Computed values

We ran PBEsol (partly with r2SCAN force constants) + T-matrix and Boltzmann transport on W on C's site in 3C-SiC in F-43m (charge +4, W relaxed off the site, like an interstitial beside a vacancy, no free-carrier scattering, 1e20 defects/cm³) (remark: the same calculation in r2SCAN missed its lab check on dopants that give free carriers) and found that its average phonon-defect scattering rate at 2 THz due to the mass difference only is 4.8 ns⁻¹, its average phonon-defect scattering rate at 3 THz due to the mass difference only is 72 ns⁻¹, its average phonon-defect scattering rate at 4 THz due to the mass difference only is 790 ns⁻¹, its average phonon-defect scattering rate at 6 THz due to the mass difference only is 110 ns⁻¹, its average phonon-defect scattering rate at 8 THz due to the mass difference only is 66 ns⁻¹ and its average phonon-defect scattering rate at 12 THz due to the mass difference only is 94 ns⁻¹.
When a Pb substitutional in diamond cubic Si in Fd3̄m, #227 (electrically neutral, 1x10^20 defects/cc) is calculated with HSE06 (partly with r2SCAN force constants) + T-matrix and Boltzmann transport (remark: the same calculation in r2SCAN missed its lab check), the average phonon-defect scattering rate at 1 THz due to the mass difference only is 1.5 ns⁻¹, the average phonon-defect scattering rate at 1.5 THz due to the mass difference only is 14 ns⁻¹, the average phonon-defect scattering rate at 2 THz due to the mass difference only is 200 ns⁻¹, the average phonon-defect scattering rate at 3 THz due to the mass difference only is 140 ns⁻¹, the average phonon-defect scattering rate at 4 THz due to the mass difference only is 75 ns⁻¹ and the average phonon-defect scattering rate at 6 THz due to the mass difference only is 75 ns⁻¹.
We ran PBEsol (partly with r2SCAN force constants) + T-matrix and Boltzmann transport on C on O's site in wurtzite ZnO in P63mc (neutral, 2 unpaired electrons, 1e20 defects/cm³) (remark: the same calculation in r2SCAN missed its lab check; leaves out scattering by the defect's spin or reorientation; the change in the bonds probably reaches beyond the atoms calculated; from a small supercell, whose images affect the defect strongly; the longest shear waves are probably too slow) and found that its average phonon-defect scattering rate at 0.5 THz due to the mass difference only is 4.6e-05 ns⁻¹ and its average phonon-defect scattering rate at 1 THz due to the mass difference only is 0.00065 ns⁻¹.
We ran HSE06 (partly with r2SCAN force constants) + T-matrix and Boltzmann transport on a N substitutional on P in zinc-blende BP (electrically neutral, 1x10^20 defects/cc) (remark: the same calculation in r2SCAN missed its lab check) and found that its average phonon-defect scattering rate at 1.5 THz due to the mass difference only is 0.0098 ns⁻¹, its average phonon-defect scattering rate at 2 THz due to the mass difference only is 0.031 ns⁻¹, its average phonon-defect scattering rate at 3 THz due to the mass difference only is 0.16 ns⁻¹, its average phonon-defect scattering rate at 4 THz due to the mass difference only is 0.51 ns⁻¹, its average phonon-defect scattering rate at 6 THz due to the mass difference only is 3.0 ns⁻¹ and its average phonon-defect scattering rate at 8 THz due to the mass difference only is 14 ns⁻¹.
When a Na substitutional in diamond (C) (neutral defect with 3 unpaired electrons, concentration 1 × 10²⁰ cm⁻³) is calculated with HSE06 (partly with r2SCAN force constants) + T-matrix and Boltzmann transport (remark: the same calculation in r2SCAN missed its lab check; leaves out scattering by the defect's spin or reorientation; from a small supercell, whose images affect the defect strongly; rough, as an atom is too loosely held to be harmonic), the average phonon-defect scattering rate at 4 THz due to the mass difference only is 0.036 ns⁻¹, the average phonon-defect scattering rate at 6 THz due to the mass difference only is 0.20 ns⁻¹, the average phonon-defect scattering rate at 8 THz due to the mass difference only is 0.75 ns⁻¹, the average phonon-defect scattering rate at 12 THz due to the mass difference only is 6.8 ns⁻¹, the average phonon-defect scattering rate at 16 THz due to the mass difference only is 46 ns⁻¹ and the average phonon-defect scattering rate at 24 THz due to the mass difference only is 43 ns⁻¹.
We ran HSE06 (partly with r2SCAN force constants) + T-matrix and Boltzmann transport on B on Si's site in zinc-blende GeSi in F-43m (ordered model, charge -1, no free-carrier scattering, 1e20 defects/cm³) (remark: the same calculation in r2SCAN missed its lab check on dopants that give free carriers; the real, disordered material conducts heat much less well) and found that its average phonon-defect scattering rate at 0.5 THz due to the mass difference only is 0.00053 ns⁻¹, its average phonon-defect scattering rate at 1 THz due to the mass difference only is 0.0087 ns⁻¹, its average phonon-defect scattering rate at 1.5 THz due to the mass difference only is 0.047 ns⁻¹, its average phonon-defect scattering rate at 2 THz due to the mass difference only is 0.18 ns⁻¹, its average phonon-defect scattering rate at 3 THz due to the mass difference only is 2.0 ns⁻¹ and its average phonon-defect scattering rate at 4 THz due to the mass difference only is 3.4 ns⁻¹.
When Fe on Al's site in zinc-blende AlAs in F-43m (neutral, 5 unpaired electrons, 1e20 defects/cm³) is calculated with r2SCAN + T-matrix and Boltzmann transport (remark: this method missed its lab check; leaves out scattering by the defect's spin or reorientation), the average phonon-defect scattering rate at 0.5 THz due to the mass difference only is 0.0024 ns⁻¹, the average phonon-defect scattering rate at 1 THz due to the mass difference only is 0.044 ns⁻¹, the average phonon-defect scattering rate at 1.5 THz due to the mass difference only is 0.31 ns⁻¹, the average phonon-defect scattering rate at 2 THz due to the mass difference only is 1.7 ns⁻¹, the average phonon-defect scattering rate at 3 THz due to the mass difference only is 13 ns⁻¹ and the average phonon-defect scattering rate at 4 THz due to the mass difference only is 7.6 ns⁻¹.
We ran PBEsol (partly with r2SCAN force constants) + T-matrix and Boltzmann transport on a Si substitutional on P in zinc-blende InP in F4̄3m, #216 (q = -1, n_def = 1 × 10²⁰ cm⁻³, no scattering by free carriers) (remark: the same calculation in r2SCAN missed its lab check on dopants that give free carriers; the change in the bonds probably reaches beyond the atoms calculated) and found that its average phonon-defect scattering rate at 0.5 THz due to the mass difference only is 3.7e-05 ns⁻¹, its average phonon-defect scattering rate at 1 THz due to the mass difference only is 0.00081 ns⁻¹, its average phonon-defect scattering rate at 1.5 THz due to the mass difference only is 0.0089 ns⁻¹, its average phonon-defect scattering rate at 2 THz due to the mass difference only is 0.030 ns⁻¹ and its average phonon-defect scattering rate at 3 THz due to the mass difference only is 0.0038 ns⁻¹.